| formula | space group | system | method | remark | result |
|---|---|---|---|---|---|
| GaN | - | Va_N-P_N complex, charge +3, Cs symmetry, local vibrational mode: the 2nd highest of 3, in a phonon gap | PBEsol at r2SCAN's lattice | its lab check passed, but had no case like this | harmonic wavenumber 416 cm-1 |
| HfO2 | Pca21 | C on O's site next to Mg on Hf's site, charge +1, at a 3-fold site of O, C1 symmetry, local vibrational mode: the 2nd highest of 2, an asymmetric O-C-O stretch | RPBE at r2SCAN's lattice | its lab check passed, but had no case like this | harmonic wavenumber 877 cm-1 |
| bare Si(100), with buckled dimers (p(2×2)) | - | gain peak (mostly the antisymmetric C-H stretch of CH3 bonded to N; the higher in wavenumber of 2 such) in the infrared difference spectrum (after less before, reacting groups only, field normal to the surface, 20 cm-1 line width) of the step HfCp(NMe2)3 → Hf(C5H5)(NMe2)2* + NMe2*, 1.2 nm² cell | r2SCAN+rVV10 | the product may have lower forms | harmonic wavenumber 3102 cm-1 |
| bare (110)-oriented W | - | band of the symmetric W-O stretch of O bonded to C and two W (one mode per cell) at the reacting site after the step Ru(dmbd)(CO)3 → Ru(dmbd)(CO)2* + CO* (dmbd = 2,3-dimethylbutadiene), 1.1 nm² cell | rev-vdW-DF2 | such values missed their lab check in r2SCAN+rVV10; the product may have lower forms | harmonic wavenumber 406 cm-1 |
| MgO | - | N_O-B_Mg complex, charge 0, Cs symmetry, local vibrational mode: the 3rd highest of 4 | PBEsol at r2SCAN's lattice | its lab check passed, but had no case like this | harmonic wavenumber 804 cm-1 |
| 4H-CSi | - | F_C-C_Si complex, 4H polytype, charge +2, Cs symmetry, local vibrational mode: the highest of 3, mostly of atoms other than the defect's C and F, in a phonon gap | r²SCAN | its lab check passed, but had no case like this | harmonic wavenumber 708 cm-1; harmonic wavenumber (¹³C in place of ¹²C at the defect's C) 706 cm-1; harmonic wavenumber (¹³C in place of ¹²C at a C 1.57 Å from the defect's C) 700 cm-1 |
| amorphous InGaZnO4 with 6.9 OH per nm² | - | band of the Hf-O stretch of OH bonded to Hf and In (one mode per cell) at the reacting site before the step O-HfCl3* + H2O → O-HfCl2(OH)* + HCl (earlier: HfCl4 binds at O-H and loses Cl as HCl), 1.2 nm² cell | rev-vdW-DF2 | such values missed their lab check in r2SCAN+rVV10; one small patch, and a learned potential made the glass; other bonds also changed, which the equation doesn't show | harmonic wavenumber 582 cm-1 |
| SiO2(101) (α-cristobalite) terminated by 2.4 OH and 2.4 trimethylsilyloxy groups per nm² | - | band of the antisymmetric Si-O stretch of O bonded to two Si (one mode per cell) at the reacting site after the step O-H* + SiMe3(NMe2) → O-SiMe3* + HNMe2, 1.6 nm² cell | r2SCAN+rVV10 | such values missed their lab check in r2SCAN+rVV10; one of several forms of this termination; the product may have lower forms | harmonic wavenumber 1077 cm-1; harmonic wavenumber with D in place of H 1078 cm-1 |
| AlN(10-10) with all Al on-top sites singly occupied by OH and all N on-top sites by H | - | band of the Al-O stretch of OH bonded to Al (2 modes per cell) at the reacting site after the step O-H* + HfCl4 → O-HfCl3* + HCl, 0.9 nm² cell | rev-vdW-DF2 | the product may have lower forms | harmonic wavenumber (intensity-weighted mean) 794 cm-1 |
| bare (111)-oriented Ir | - | band of the C-C stretch of CH3 bonded to C (2 modes per cell) at the reacting site after the step ZnEt* → Zn* + Et* (earlier: ZnEt2 dissociates at its bond to Et), 1.0 nm² cell | PBEsol | such values missed their lab check in r2SCAN+rVV10; the product may have lower forms | harmonic wavenumber (intensity-weighted mean) 1023 cm-1 |
| bare (110)-oriented Mo | - | band of the bend of OH bonded to three Mo (the lower in wavenumber of 2 such; one mode per cell) at the reacting site before the step OH* → O* + H* (earlier: OH is adsorbed alone), 1.1 nm² cell | r2SCAN+rVV10 | such values missed their lab check in r2SCAN+rVV10 | harmonic wavenumber 553 cm-1; harmonic wavenumber with D in place of H 430 cm-1 |
| hydroxylated α-Al2O3(0001), with 15.3 bridging OH per nm² | - | band of the symmetric Si-Cl stretch of Cl bonded to Si (mixed with the motion of the slab's own bonds; one mode per cell) at the reacting site after the step O-H* + SiCl4 → O-SiCl3* + HCl, 1.4 nm² cell | PBEsol | such values missed their lab check in r2SCAN+rVV10; the product may have lower forms; less sure, as it couples to atoms that were held | harmonic wavenumber 428 cm-1 |
| Ge(100)-(2×1), with one H on each dimer atom | - | band of the rock of CH3 bonded to C (mixed with the rock of CH3 bonded to N; C-C stretch of CH3 bonded to C; the highest in wavenumber of 3 such; 2 modes per cell) at the reacting site after the step Ge-H* + Hf(NEtMe)4 → Ge-Hf(NEtMe)3* + HNEtMe, 1.3 nm² cell | r2SCAN+rVV10 | the product may have lower forms | harmonic wavenumber (intensity-weighted mean) 1089 cm-1 |
| AsGa | - | H_i-B_Ga complex, charge -1, C3v symmetry, local vibrational mode: the 2nd highest of 4, a bend or wag of H across its bond to B, 2-fold degenerate | r²SCAN | - | harmonic wavenumber 994 cm-1; harmonic wavenumber (64-site cell, one k-point) 1013 cm-1; harmonic wavenumber (D in place of the defect's H) 713 cm-1 |
| m-O2Zr | - | N_O-Al_Zr complex, charge +2, at a 3-fold site of O, C1 symmetry, local vibrational mode: the only one | HSE06 at r2SCAN's lattice | its lab check passed, but had no case like this | harmonic wavenumber 1040 cm-1 |
| beta-Ga2O3 | - | C_O-Be_Ga complex, charge +1, at a 4-fold site of Ga, 4-fold site of Ga and a 3-fold site of O, C1 symmetry, local vibrational mode: the 2nd highest of 3, shared by the defect's Be and C | HSE06 at r2SCAN's lattice | its lab check passed, but had no case like this | harmonic wavenumber 1092 cm-1 |
| C | Fd-3m | Al on C's site next to interstitial C, charge -2, Cs symmetry, local vibrational mode: the 2nd highest of 5 found about its light atoms | PBEsol at r2SCAN's lattice | the defect has a further local mode, which wasn't calculated | harmonic wavenumber 1596 cm-1 |
| Ru(0001)-(2×2)-O (hcp hollow, 1/4 ML) | - | band of the C-H stretch of CH bonded to two C and Ru (8 modes per cell) at the reacting site after the step RuCp2 → C10H9Ru* + H* (RuCp2 dissociates at a C-H bond of a ring), 1.0 nm² cell | PBEsol | such values missed their lab check in r2SCAN+rVV10; the product may have lower forms | harmonic wavenumber (intensity-weighted mean) 3152 cm-1 |
| hydroxylated (0001) surface of hexagonal La2O3 with 10.0 OH groups per square nanometer | - | band of the bend of OH bonded to three La (mixed with the bend of OH bonded to two La; the 2nd highest in wavenumber of 3 such; 2 modes per cell) at the reacting site before the step O-H* + MoO2Cl2 → O-MoO2Cl* + HCl, 1.2 nm² cell | r2SCAN+rVV10 | such values missed their lab check in r2SCAN+rVV10; one of several forms of this termination | harmonic wavenumber (intensity-weighted mean) 646 cm-1; harmonic wavenumber with D in place of H 481 cm-1 |
| uncovered InP(110) | - | band of the rock of CH3 bonded to Si (the highest in wavenumber of 4 such; one mode per cell) at the reacting site after the step SiMe3(NMe2) → SiMe3* + NMe2*, 1.5 nm² cell | r2SCAN+rVV10 | the product may have lower forms | harmonic wavenumber 884 cm-1; harmonic wavenumber with D in place of H 734 cm-1 |
| C-type O3Y2 | - | O_i-H_i complex, charge +1, C1 symmetry, local vibrational mode: the 3rd highest of 4, mainly a stretch of O-O | PBEsol at r2SCAN's lattice | its lab check passed, but had no case like this; the structure may be metastable in r2SCAN | harmonic wavenumber 903 cm-1 |
| cubic AsB | - | H_i-Si_B complex, charge 0, C3v symmetry, local vibrational mode: the highest of 4, mainly a stretch of Si-H | HSE06 at r2SCAN's lattice | - | harmonic wavenumber (64-site cell, one k-point) 1887 cm-1 |
| β-Si3N4(0001) with surface densities of 6.0 nm⁻² for NH2 and 6.0 nm⁻² for NH | - | band of the antisymmetric Si-N stretch of NH2 bonded to two Si (one mode per cell) at the reacting site before the step N-MoF5* + NH3 → N-MoF4(NH2)* + HF (earlier: MoF6 binds at N-H and loses F as HF; one surface proton had also moved), 1.5 nm² cell | PBEsol | such values missed their lab check in r2SCAN+rVV10; less sure, as it couples to atoms that were held | harmonic wavenumber 729 cm-1 |
| bare (110)-oriented Ta | - | band of the skeletal bend at CH bonded to two C and two Ta (mixed with the symmetric Ta-C stretch of CH bonded to two C and two Ta; the lower in wavenumber of 2 such; 2 modes per cell) at the reacting site after the step RuCp2 → Ru(C5H5)* + C5H5*, 1.2 nm² cell | r2SCAN+rVV10 | such values missed their lab check in r2SCAN+rVV10; the product may have lower forms | harmonic wavenumber (intensity-weighted mean) 531 cm-1; harmonic wavenumber with D in place of H 459 cm-1 |